hexagonal Co7Rh (P-6m2, No. 187), (11-20) plane strained biaxially by +2.4%, remaining dimensions unchanged / hybrid DFT (HSE06) / computed band gap 0.00 eV
hexagonal ordered W0.25Mo0.75Se2 (P-6m2, No. 187), -3% biaxial strain parallel to (0001) / M06-SX / computed band gap 1.58 eV
trigonal C6FeGe2P6 (P-3, No. 147), keeping the FePb2C6P6 lattice / r2SCAN0 / computed band gap 2.11 eV
trigonal CrMo2N4Ru (P-3m1, No. 164) / hybrid DFT (HSE06) / computed band gap 0.00 eV
monoclinic Br3Cd3Sb (Pm, No. 6), keeping the Cd3SbI3 lattice / hybrid DFT (HSE06) / computed band gap 1.11 eV
cubic CoCu4Nb (F-43m, No. 216), -1.5% biaxial strain parallel to (001) / HSEsol / computed band gap 0.00 eV
rhombohedral As3Ga7N2Sb2 (R3m, No. 160), at a pressure of 1 GPa / hybrid DFT (HSE06) / computed band gap 0.00 eV
Ti2Fe2Rh2SiAl (P-4m2), on the lattice of Ti2Fe2Rh2GaAl / DFT (PBEsol) / computed band gap 0.00 eV
monoclinic Ag2MgSe3SiTe (Cm, No. 8), ordered, space group Cm, 50% unlike pairs / TASK / computed band gap 0.00 eV
trigonal Al3Pt2 (P-3m1, No. 164), +2% [11-20] uniaxial strain, lateral dimensions fixed / hybrid DFT (HSE06) / computed band gap 0.00 eV
Sc3Rh2Ag3 (P-62m), on the lattice of Sc3Co2Ag3 / DFT (PBEsol) / computed band gap 0.00 eV
orthorhombic CuFO2 (C2221, No. 20) / DFT (LDA) / computed band gap 0.00 eV